DFT (LDA) run on Br3 Cl1 Ga2 Ni2 S4, 2D form finished: WF = 5.79 eV